We ran HSE06 on Ni(ClO3)2 (P21) (temperature: 300) (remark: without scattering by spins) and found that its HSE06 BTE lattice thermal conductivity κL in the best-conducting direction at 300 K is 1.11 W/m-K, its κL,avg (300 K, isotopically pure, BTE, HSE06) is 0.84 W/m-K, its BTE-calculated a-axis lattice thermal conductivity κL at T = 300 K at the HSE06 level is 1.05 W/m-K, its lattice thermal conductivity along the b axis at 300 K from the Boltzmann transport equation with HSE06 is 0.46 W/m-K and its lattice thermal conductivity along the c axis at 300 K (BTE, HSE06) is 1.01 W/m-K.
When HLiPt (P-6m2, No. 187) is calculated with r2SCAN+rVV10, the magnetization M is 0.00 μ_B/atom.
We ran r2SCAN on NaRhS2 (R-3m, No. 166) and found that its atomic volume is 17.6 Å³/atom.
We ran r2SCAN+U on Nb6O11V3 (R-3m, No. 166) and found that its modulus of rigidity (G) is 101 GPa and its E is 254 GPa.
We ran r2SCAN+rVV10 on YbBe2P2 (P-3m1) and found that its magnetization M is 0.00 μ_B/atom.
We ran r2SCAN+D4 on TiSe (P-6m2) and found that its crystallographic density Dx is 6.22 g/cm3, its E_hull (compound itself excluded from the hull) is -37 meV/atom and its total DOS at the Fermi energy is 0.17 per eV per atom.
We ran r2SCAN+rVV10 on O5Sb2Si (C2/c, No. 15) and found that its crystallographic density Dx is 5.33 g/cm3 and its cohesive energy is 5.11 eV per atom.
We ran r2SCAN+rVV10 on the (01-12) facet of Bi2Nb3Te5 (R3m, No. 160) (remark: may be polar) and found that its E_surf is 1.02 J/m2.